the Mg3La2Zn3(11-20) surface (R3m) (12.5 Å thin film) was studied in r2SCAN meta-GGA, where its work function equals 3.4 eV.
The (010) surface of TiRu3P2 (Pmc21) (6.8 Å film) was studied in DFT-LDA, where its work function equals 3.8 eV.
A two-dimensional crystal of ZrSe5 (Cmcm) (2-layer-thick film) was studied in r2SCAN+D3(BJ), where its work function equals 5.2 eV.
A two-dimensional crystal of La2SeSTe4 (Amm2) (layer count 1) was studied in rVV10 (remark: doubtful: the differences between the cells may be largely numerical noise or rounding), where its work function equals 5.1 eV.
the Mg2LaPt2(100) surface (I4/mmm) (10.2 Å thin film) was studied in DFT-LDA, where its work function equals 3.8 eV.
the PdAgZn2(110) surface (P4/mmm) (4.0 Å thin film) was studied in r2SCAN meta-GGA, where its work function equals 4.5 eV.
the Fe2Pd6Ag(100) surface (C2/m) (8.1 Å thin film) was studied in DFT (PBEsol), where its work function equals 4.7 eV.
The (110) surface of TiAuAl (I4mm) (8.3 Å film) was studied in WC, where its work function equals 4.4 eV.
the Ba4InO(001) surface (I41/a) (18.0 Å thin film) was studied in DFT (PBEsol), where its work function equals 2.1 eV.
Within HSE06 hybrid DFT, the NbWMo3(100) surface (I4mm) (9.5 Å thin film) is found to have a work function of 3.9 eV.
the AgSn(110) surface (I4/m) (7.5 Å thin film) was studied in r2SCAN meta-GGA, where its work function equals 4.3 eV.
Within HISS, the CoCu6Al(11-20) surface (R-3m) (4.0 Å thin film) is found to have a work function of 4.5 eV.
Within HSE06 hybrid DFT, the BaMg2Ag2Ga2(10-11) surface (R-3m) (11.6 Å thin film) is found to have a work function of 3.4 eV.
the MgLaNiAl(110) surface (Cmc21) (7.9 Å thin film) was studied in HSE06 hybrid DFT, where its work function equals 4.0 eV.
the Nb2IrPdSi2(010) surface (Pmc21) (14.6 Å thin film) was studied in r2SCAN+D3(BJ)-ATM, where its work function equals 4.5 eV.
Within r2SCAN meta-GGA, the Ru4Rh(10-11) surface (P-3m1) (9.3 Å thin film) is found to have a work function of 4.7 eV.